{"compound": "amorphous InZnO_x (In/Zn = 2/1)", "system": "O atom (neighbours In at 2.12 Å (which has 5 O), In at 2.13 Å (3 O), Zn at 2.19 Å (5 O), In at 2.23 Å (6 O); 2.92 Å from the defect) at an O vacancy holding one H (charge 0; as H on metal; the missing O was bonded to 3 In; nearest metals In at 1.7 Å, Zn at 2.4 Å, In at 2.5 Å, Zn at 2.5 Å and Zn at 3.2 Å)", "method": "LAK on r²SCAN geometries", "remark": "a learned potential made the glass; the structure isn't a minimum in HSE06; it may ionize in a larger cell; this form is never the stable one in HSE06", "atomic s spin population ρ_s in the PAW sphere [electrons]": 0.003, "on-site p spin magnetisation within the PAW radius [electrons]": 0.039}
{"compound": "amorphous InGaZnO4", "system": "In atom (neighbours O at 2.05, 2.07, 2.16 and 2.18 Å; nearest metal Ga at 3.03 Å; 2.17 Å from the defect) at an O vacancy (charge +1; the missing O was bonded to 1 In, 1 Ga and 1 Zn; nearest metals Ga at 1.7 Å, Zn at 2.1 Å, In at 2.2 Å, Zn at 2.8 Å and Zn at 3.0 Å)", "method": "DFT-r2SCAN", "remark": "a learned potential made the glass; this form is never the stable one in HSE06", "atomic s spin population ρ_s in the PAW sphere [electrons]": 0.011, "on-site p spin magnetisation within the PAW radius [electrons]": 0.014, "d spin density integrated over the atom's PAW sphere [electrons]": 0.008}
{"compound": "amorphous GaZnO_x (Ga/Zn = 1/1)", "system": "Ga atom (neighbours O at 1.83, 1.83, 1.90 and 1.90 Å; nearest metal Zn at 3.07 Å; 7.18 Å from the defect) at an O vacancy holding one H (charge 0; as H on metal; the missing O was bonded to 1 Ga and 3 Zn; nearest metals Zn at 2.0 Å, Zn at 2.0 Å, Ga at 2.0 Å, Zn at 2.1 Å and Zn at 3.6 Å)", "method": "HSE06 on r²SCAN geometries", "remark": "a learned potential made the glass; this form is never the stable one in HSE06", "atomic s spin population ρ_s in the PAW sphere [electrons]": 0.005, "on-site p spin magnetisation within the PAW radius [electrons]": 0.006, "d spin density integrated over the atom's PAW sphere [electrons]": 0.001}
{"compound": "amorphous GaZnO_x (Ga/Zn = 2/1)", "system": "Ga atom (neighbours O at 1.83, 1.87, 1.89 and 1.96 Å; nearest metal Zn at 2.76 Å; 1.63 Å from the defect) at an O vacancy (charge +1; the missing O was bonded to 3 Ga; nearest metals Ga at 1.6 Å, Ga at 1.8 Å, Ga at 1.9 Å, Ga at 3.3 Å and Zn at 3.5 Å)", "method": "DFT-r2SCAN", "remark": "a learned potential made the glass; it may ionize in a larger cell; this form is never the stable one in HSE06", "atomic s spin population ρ_s in the PAW sphere [electrons]": 0.024, "on-site p spin magnetisation within the PAW radius [electrons]": 0.024, "d spin density integrated over the atom's PAW sphere [electrons]": 0.008}
{"compound": "amorphous In-Ga-Zn oxide (In:Ga:Zn = 1:3:2)", "system": "Ga atom (neighbours O at 1.85, 1.86, 1.88 and 1.90 Å; nearest metal Zn at 2.83 Å; 4.6 Å from the defect) at an O vacancy (charge +1; the missing O was bonded to 1 In and 2 Ga; nearest metals In at 2.1 Å, Ga at 2.1 Å, Ga at 2.8 Å, Ga at 3.2 Å and Ga at 3.3 Å)", "method": "DFT-r2SCAN", "remark": "a learned potential made the glass; it may ionize in a larger cell; this form is never the stable one in HSE06", "atomic s spin population ρ_s in the PAW sphere [electrons]": 0.009, "on-site p spin magnetisation within the PAW radius [electrons]": 0.006, "d spin density integrated over the atom's PAW sphere [electrons]": 0.002}
{"compound": "amorphous Ga-Zn oxide (Ga:Zn = 1:5)", "system": "Zn atom (neighbours O at 1.90, 1.98, 1.99 and 2.09 Å; nearest metal Zn at 2.66 Å; 2.4 Å from the defect) at interstitial H (charge 0; as H on metal; nearest metals Zn at 1.7 Å, Zn at 1.8 Å, Zn at 2.4 Å, Zn at 2.7 Å and Zn at 3.4 Å)", "method": "HSE06 on r²SCAN geometries", "remark": "a learned potential made the glass; the structure isn't a minimum in HSE06; this form is never the stable one in HSE06", "atomic s spin population ρ_s in the PAW sphere [electrons]": -0.004, "on-site p spin magnetisation within the PAW radius [electrons]": -0.005, "d spin density integrated over the atom's PAW sphere [electrons]": 0.000}
{"compound": "a-In–Ga–Zn–O with cation ratio In:Ga:Zn = 5:1:3", "system": "Zn atom (neighbours O at 1.92, 1.93 and 1.94 Å; nearest metal Zn at 2.89 Å; 2.0 Å from the defect) at an O vacancy (charge +1; the missing O was bonded to 2 In and 2 Zn; nearest metals Zn at 2.0 Å, Zn at 2.0 Å, In at 2.5 Å, In at 2.7 Å and Zn at 2.8 Å)", "method": "DFT-r2SCAN", "remark": "a learned potential made the glass; it may ionize in a larger cell; this form is never the stable one in HSE06", "atomic s spin population ρ_s in the PAW sphere [electrons]": 0.019, "on-site p spin magnetisation within the PAW radius [electrons]": 0.025, "d spin density integrated over the atom's PAW sphere [electrons]": 0.015}
{"compound": "amorphous InGaO_x (In/Ga = 1/2)", "system": "O atom (neighbours Ga at 1.87 Å (which has 4 O), Ga at 1.91 Å (4 O), Ga at 1.98 Å (4 O); H at 2.28 Å; 2.28 Å from the defect) at interstitial H (charge 0; as H on metal; nearest metals Ga at 2.1 Å, Ga at 2.5 Å, In at 2.5 Å, Ga at 2.6 Å and Ga at 3.1 Å)", "method": "DFT-r2SCAN", "remark": "a learned potential made the glass; this form is never the stable one in HSE06", "atomic s spin population ρ_s in the PAW sphere [electrons]": 0.004, "on-site p spin magnetisation within the PAW radius [electrons]": 0.061}
{"compound": "amorphous In-Zn oxide (In:Zn = 1:5)", "system": "In atom (neighbours O at 2.08, 2.12, 2.15, 2.17, 2.33 and 2.46 Å; nearest metal Zn at 2.97 Å; 5.21 Å from the defect) at an O vacancy (charge +1; the missing O was bonded to 4 Zn; nearest metals Zn at 1.8 Å, Zn at 1.9 Å, Zn at 2.0 Å, Zn at 2.5 Å and Zn at 3.2 Å)", "method": "LAK on r²SCAN geometries", "remark": "a learned potential made the glass; this form is never the stable one in HSE06", "atomic s spin population ρ_s in the PAW sphere [electrons]": 0.001, "on-site p spin magnetisation within the PAW radius [electrons]": 0.001, "d spin density integrated over the atom's PAW sphere [electrons]": 0.001}
{"compound": "amorphous In-Ga-Zn oxide (In:Ga:Zn = 2:1:3)", "system": "In atom (neighbours O at 2.08, 2.10, 2.14, 2.19 and 2.20 Å; nearest metal In at 3.13 Å; 2.27 Å from the defect) at an O vacancy (charge +1; the missing O was bonded to 2 In and 1 Zn; nearest metals In at 2.1 Å, In at 2.3 Å, Zn at 2.3 Å, In at 3.0 Å and In at 3.2 Å)", "method": "HSE06 on r²SCAN geometries", "remark": "a learned potential made the glass; this form is never the stable one in HSE06", "atomic s spin population ρ_s in the PAW sphere [electrons]": 0.003, "on-site p spin magnetisation within the PAW radius [electrons]": 0.004, "d spin density integrated over the atom's PAW sphere [electrons]": 0.004}
{"compound": "a-In–Ga–Zn–O with cation ratio In:Ga:Zn = 1:1:2", "system": "In atom (neighbours O at 2.08, 2.11 and 2.15 Å; nearest metal Zn at 2.70 Å; 2.45 Å from the defect) with the most spin in its sphere at an O vacancy holding one H (charge 0; as H on metal; the missing O was bonded to 1 In, 1 Ga and 2 Zn; nearest metals Ga at 1.8 Å, Zn at 2.3 Å, In at 2.5 Å, Zn at 2.5 Å and Ga at 3.4 Å)", "method": "LAK on r²SCAN geometries", "remark": "a learned potential made the glass; this form is never the stable one in HSE06", "atomic s spin population ρ_s in the PAW sphere [electrons]": 0.178, "on-site p spin magnetisation within the PAW radius [electrons]": 0.102, "d spin density integrated over the atom's PAW sphere [electrons]": -0.007}
{"compound": "amorphous InGaO_x (In/Ga = 1/1)", "system": "Ga atom (neighbours O at 1.82, 1.84, 1.86 and 2.19 Å; nearest metal Ga at 2.90 Å; 2.09 Å from the defect) at an O vacancy (charge +1; the missing O was bonded to 3 Ga; nearest metals Ga at 1.9 Å, Ga at 2.1 Å, Ga at 2.3 Å, Ga at 3.3 Å and In at 3.4 Å)", "method": "HSE06 on r²SCAN geometries", "remark": "a learned potential made the glass; the structure isn't a minimum in HSE06; it may ionize in a larger cell; this form is never the stable one in HSE06", "atomic s spin population ρ_s in the PAW sphere [electrons]": 0.015, "on-site p spin magnetisation within the PAW radius [electrons]": 0.019, "d spin density integrated over the atom's PAW sphere [electrons]": 0.005}
{"compound": "amorphous InZnO_x (In/Zn = 1/1)", "system": "In atom (neighbours O at 2.04, 2.07, 2.30 and 2.43 Å; nearest metal Zn at 2.80 Å; 1.98 Å from the defect) with the most spin in its sphere at an O vacancy (charge +1; the missing O was bonded to 1 In and 2 Zn; nearest metals Zn at 1.8 Å, In at 2.0 Å, Zn at 2.3 Å, Zn at 3.4 Å and Zn at 3.5 Å)", "method": "HSE06 on r²SCAN geometries", "remark": "a learned potential made the glass; this form is never the stable one in HSE06", "atomic s spin population ρ_s in the PAW sphere [electrons]": 0.125, "on-site p spin magnetisation within the PAW radius [electrons]": 0.091, "d spin density integrated over the atom's PAW sphere [electrons]": 0.004}
{"compound": "amorphous GaZnO_x (Ga/Zn = 1/2)", "system": "Zn atom (neighbours O at 1.91, 1.93, 2.05 and 2.08 Å; nearest metal Zn at 2.92 Å; 4.96 Å from the defect) at an O vacancy holding one H (charge 0; as H on metal; the missing O was bonded to 2 Ga and 2 Zn; nearest metals Ga at 1.8 Å, Zn at 2.6 Å, Zn at 2.8 Å, Zn at 3.3 Å and Ga at 3.4 Å)", "method": "LAK on r²SCAN geometries", "remark": "a learned potential made the glass; this form is never the stable one in HSE06", "atomic s spin population ρ_s in the PAW sphere [electrons]": -0.002, "on-site p spin magnetisation within the PAW radius [electrons]": -0.003, "d spin density integrated over the atom's PAW sphere [electrons]": 0.002}
{"compound": "a-In–Ga–Zn–O with cation ratio In:Ga:Zn = 2:1:2", "system": "O atom (neighbours Ga at 1.86 Å (which has 3 O), Zn at 2.12 Å (5 O), In at 2.20 Å (5 O), In at 2.20 Å (6 O); 2.69 Å from the defect) at an O vacancy (charge +1; the missing O was bonded to 2 Ga and 1 Zn; nearest metals Ga at 1.6 Å, Ga at 1.9 Å, Zn at 2.1 Å, Zn at 3.0 Å and In at 3.2 Å)", "method": "HSE06 on r²SCAN geometries", "remark": "a learned potential made the glass; this form is never the stable one in HSE06", "atomic s spin population ρ_s in the PAW sphere [electrons]": 0.005, "on-site p spin magnetisation within the PAW radius [electrons]": 0.041}
{"compound": "amorphous InGaO_x (In/Ga = 1/5)", "system": "In atom (neighbours O at 2.11, 2.16, 2.18, 2.20, 2.33 and 2.40 Å; nearest metal Ga at 3.17 Å; 6.76 Å from the defect) at an O vacancy holding one H (charge 0; as H on metal; the missing O was bonded to 3 Ga; nearest metals Ga at 1.8 Å, Ga at 2.1 Å, Ga at 2.3 Å, Ga at 3.2 Å and Ga at 3.3 Å)", "method": "HSE06 on r²SCAN geometries", "remark": "a learned potential made the glass; it may ionize in a larger cell; this form is never the stable one in HSE06", "atomic s spin population ρ_s in the PAW sphere [electrons]": 0.001, "on-site p spin magnetisation within the PAW radius [electrons]": 0.000, "d spin density integrated over the atom's PAW sphere [electrons]": 0.000}